zinc sulfide (No. 136); r2SCAN+rVV10; magnetic moment 0.00 Bohr magnetons per atom
ZrPtAu (Pnma); DFT-PBEsol; magnetic moment 0.00 Bohr magnetons per atom
HgPd2Mg3 (No. 123); DFT (r2SCAN); magnetic moment 0.00 Bohr magnetons per atom
NaNdTiO4 (P4/nmm); DFT (r2SCAN) (remark: 4f moments left out); magnetic moment 0.00 Bohr magnetons per atom
YSr2SbO6 (No. 12); DFT (r2SCAN); magnetic moment 0.00 Bohr magnetons per atom
CdTi2N (No. 194); DFT (r2SCAN); magnetic moment 0.00 Bohr magnetons per atom
low-temperature monoclinic bismuth phosphate; r2SCAN+rVV10; magnetic moment 0.00 Bohr magnetons per atom
Ga2Pd5Zr (No. 139); DFT (r2SCAN); magnetic moment 0.00 Bohr magnetons per atom
SnNi2Er (No. 225); DFT (r2SCAN) (remark: 4f moments left out); magnetic moment 0.00 Bohr magnetons per atom
iron ditelluride (No. 205); r2SCAN+rVV10; magnetic moment 0.00 Bohr magnetons per atom
Al2H3F3 (R32); DFT (r2SCAN); magnetic moment 0.00 Bohr magnetons per atom
TlLaTeSe (P3m1); DFT (r2SCAN); magnetic moment 0.00 Bohr magnetons per atom
ScBaNaGe2O7 (No. 2); DFT-PBEsol; magnetic moment 0.00 Bohr magnetons per atom
bismuth oxysulfide (No. 58); DFT (r2SCAN); magnetic moment 0.00 Bohr magnetons per atom
InPt (No. 71); DFT (r2SCAN); magnetic moment 0.00 Bohr magnetons per atom
Ir2AcB2 (No. 139); DFT (r2SCAN); magnetic moment 0.00 Bohr magnetons per atom
SnNa2S3 (No. 12); DFT (r2SCAN); magnetic moment 0.00 Bohr magnetons per atom
ZnPb3BaF10 (No. 107); DFT (r2SCAN); magnetic moment 0.00 Bohr magnetons per atom
KCsS3 (No. 36); r2SCAN+rVV10; magnetic moment 0.00 Bohr magnetons per atom
Ga10ScLu5O24 (No. 5); DFT (r2SCAN); magnetic moment 0.00 Bohr magnetons per atom
HgGeO3 (R-3); r2SCAN+rVV10; magnetic moment 0.00 Bohr magnetons per atom
HfPbO4 (No. 113); r2SCAN+rVV10; magnetic moment 0.00 Bohr magnetons per atom
IrMnBa2Si2 (No. 115); DFT (r2SCAN) (remark: the magnetic order is undecided); magnetic moment 0.47 Bohr magnetons per atom
Hf4NS (No. 194); DFT (r2SCAN); magnetic moment 0.00 Bohr magnetons per atom